With DFT-HSE06, we obtain for MgAl6As4Te4 (F-43m) a cell volume per atom of 27 A^3/atom.
With DFT-r2SCAN, we obtain for Hf2NbIn (P4/mmm) a cell volume per atom of 21 A^3/atom.
Calculations on CuGaGeP3 (P-1) with r2SCAN+rVV10 yield a cell volume per atom of 19 A^3/atom.
Calculations on Sn3S5 (C2/m) with r2SCAN+rVV10 yield a cell volume per atom of 26 A^3/atom.
With DFT-HSE06, we obtain for Cs2Mn6GeS5 (Fmm2) a cell volume per atom of 29 A^3/atom.
With r2SCAN+rVV10, we obtain for Al2HfSe5 (P63mc) a cell volume per atom of 24 A^3/atom.
Calculations on Mg2O (P-3m1) with DFT-r2SCAN yield a cell volume per atom of 13 A^3/atom.
Calculations on Y2Cu3O6 (P6/mmm) with r2SCAN+U yield a cell volume per atom of 17 A^3/atom.
With r2SCAN+U, we obtain for Y2W2O7 (Imma) a cell volume per atom of 12 A^3/atom.
With DFT-HSE06, we obtain for K2Fe2TiO6 (C2221) a cell volume per atom of 18 A^3/atom.
With DFT-r2SCAN, we obtain for Zr3Os3AlSi2 (P-62m) a cell volume per atom of 16 A^3/atom.
Calculations on Hf5BAs3 (P63/mcm) with DFT-r2SCAN yield a cell volume per atom of 17 A^3/atom.
Calculations on ScNbMoO7 (Cm) with DFT-r2SCAN yield a cell volume per atom of 14 A^3/atom.
Calculations on IrOs2O6 (P42/mnm) with DFT-r2SCAN yield a cell volume per atom of 11 A^3/atom.
With r2SCAN+rVV10, we obtain for Zn2GaO3(NO3) (P21/c) a cell volume per atom of 12 A^3/atom.
Calculations on Sc2BiTe (P63/mmc) with DFT-r2SCAN yield a cell volume per atom of 26 A^3/atom.